DFT results

amorphous InGaZnO4 of low density (5.53 g/cm³), Zn atom (neighbours O at 1.93, 1.95, 1.97 and 2.01 Å; nearest metal In at 3.11 Å; 2.96 Å from the defect) at interstitial H (charge 0; as H on metal; nearest metals In at 2.1 Å, In at 2.7 Å, In at 2.8 Å, Zn at 3.0 Å and In at 3.4 Å) by DFT (r2SCAN) (remark: a learned potential made the glass; this form is never the stable one in HSE06) -> net s spin on the atom (in its PAW sphere) -0.002 electrons, net p spin on the atom (in its PAW sphere) -0.002 electrons, net d spin on the atom (in its PAW sphere) 0.003 electrons